Simulation summary

| Compound | Symmetry | Case | Method | Specific surface energy [J/m2] |
|---|---|---|---|---|
| manganese disilicide (MnSi2) | P4/mmm, No. 123 | (1 0 1) surface | r²SCAN | 1.6 |